Computed values

Fe2Ni3V (P4/mmm, no. 123), under biaxial strain of +0.8% in the (001) plane by MACE-MPA-0 (machine-learned potential) -> E(ε) − E(0) 1.416 meV per atom, average of the two in-plane principal stresses (tension taken as positive) 2.413 GPa
CoNiPtSi3 (Pmm2, no. 25), under biaxial strain of -0.5% in the (100) plane by PET-OMat-S (machine-learned potential) (remark: doubtful: it relaxed to a cell whose proportions differ from the given one's by over 8%) -> E(ε) − E(0) 0.073 meV per atom, average of the two in-plane principal stresses (tension taken as positive) -0.111 GPa
Sb2S7 (P-1), -1% biaxial strain in the (001) plane by rev-vdW-DF2 -> E(ε) − E(0) 0.730 meV per atom, average of the two in-plane principal stresses (tension taken as positive) -0.404 GPa
Ti3Si5C8 (P3m1), +2% biaxial strain in the (11-20) plane, other dimensions held by MACE-MPA-0 (machine-learned potential) -> E(ε) − E(0) 10.79 meV per atom, average of the two in-plane principal stresses (tension taken as positive) 7.117 GPa
AgCo4Ni3 (P3m1, no. 156), under biaxial strain of -0.75% in the (0001) plane by MACE-MPA-0 (machine-learned potential) -> E(ε) − E(0) 1.657 meV per atom, average of the two in-plane principal stresses (tension taken as positive) -3.033 GPa
Al6Cu3Pt (P3m1, no. 156), under biaxial strain of -1.2% in the (0001) plane by EAM (force field) -> E(ε) − E(0) 2.083 meV per atom, average of the two in-plane principal stresses (tension taken as positive) -1.768 GPa
CsBe4As3 (P4/mmm), +3% uniaxial strain along [001], other dimensions held by PET-MAD-S 1.6 (machine-learned potential) -> E(ε) − E(0) 3.812 meV per atom, longitudinal stress in uniaxial tension (+) or compression (−) 2.131 GPa
NiPtAu2Ag4 (Pm), +3% biaxial strain in the (001) plane by EAM (force field) -> E(ε) − E(0) 16.63 meV per atom, average of the two in-plane principal stresses (tension taken as positive) 5.058 GPa
L12 Au3Cu, under biaxial strain of +2% in the (110) plane by PET-OMat-S (machine-learned potential) -> E(ε) − E(0) 5.868 meV per atom, average of the two in-plane principal stresses (tension taken as positive) 2.939 GPa
Pb4S4SnTe (I4mm, no. 107), +1% [100] uniaxial strain, lateral dimensions fixed by PET-OMAD-S (machine-learned potential) -> E(ε) − E(0) 0.632 meV per atom, longitudinal stress in uniaxial tension (+) or compression (−) 0.712 GPa
3R-CuLaO2, under biaxial strain of +3% in the (11-20) plane by r2SCAN -> E(ε) − E(0) 19.11 meV per atom, average of the two in-plane principal stresses (tension taken as positive) 5.512 GPa
Al5PSb4 (R3m, no. 160), biaxially strained by +1.5% in the (0001) plane, cell otherwise fixed by PET-MAD-S 1.6+D3(BJ) (machine-learned potential) -> E(ε) − E(0) 5.239 meV per atom, average of the two in-plane principal stresses (tension taken as positive) 1.960 GPa
N2TeU2 (I4/mmm, no. 139), under +5.4% shear between [100] and [001] by PET-OMat-S (machine-learned potential) -> E(ε) − E(0) 4.948 meV per atom, τ 1.552 GPa
AgCuGa3Ni3 (Pmm2, no. 25), under biaxial strain of +0.75% in the (100) plane by PET-MAD-S 1.6 (machine-learned potential) -> E(ε) − E(0) 0.834 meV per atom, average of the two in-plane principal stresses (tension taken as positive) 1.340 GPa
AlInO3 (R3c, no. 161), biaxially strained by -3% in the (10-10) plane, cell otherwise fixed by PBEsol -> E(ε) − E(0) 24.79 meV per atom, average of the two in-plane principal stresses (tension taken as positive) -13.80 GPa
post-perovskite CaO3Pt, under +0.75% shear between [100] and [010] by r2SCAN -> E(ε) − E(0) 0.186 meV per atom, τ 0.706 GPa
N5Sc4Y (R-3m, no. 166), +2% [1-100] uniaxial strain by MACE-MPA-0 (machine-learned potential) -> E(ε) − E(0) 5.223 meV per atom, longitudinal stress in uniaxial tension (+) or compression (−) 6.857 GPa
SnCd3SeTe3 (Amm2), +3% shear strain between [100] and [010] by r2SCAN-L -> E(ε) − E(0) 1.029 meV per atom, τ 0.311 GPa
scheelite lutetium niobate, under biaxial strain of +2.4% in the (001) plane by r2SCAN (remark: doubtful: two programs disagree under PBEsol) -> E(ε) − E(0) 13.70 meV per atom
S8Sn3Ti (R-3m, no. 166), under biaxial strain of +1% in the (11-20) plane by r2SCAN -> E(ε) − E(0) 1.247 meV per atom, average of the two in-plane principal stresses (tension taken as positive) 0.981 GPa
Ga4Sb2SnTe (Fmm2, no. 42), biaxially strained by +2.4% in the (001) plane, cell otherwise fixed by r2SCAN -> E(ε) − E(0) 10.28 meV per atom, average of the two in-plane principal stresses (tension taken as positive) 2.272 GPa
InNb3 (Pm-3n, no. 223), +1.5% [110] uniaxial strain by PET-OMat-S (machine-learned potential) -> E(ε) − E(0) -0.340 meV per atom, longitudinal stress in uniaxial tension (+) or compression (−) -0.151 GPa
Mg2V2O7 (P-1), +0.5% uniaxial strain along [010] by r2SCAN+rVV10 -> E(ε) − E(0) 0.131 meV per atom, longitudinal stress in uniaxial tension (+) or compression (−) 0.588 GPa
Ni8B3C (P422), +2.4% biaxial strain in the (110) plane, other dimensions held by SevenNet-l3i5 (machine-learned potential) -> E(ε) − E(0) 15.62 meV per atom, average of the two in-plane principal stresses (tension taken as positive) 11.08 GPa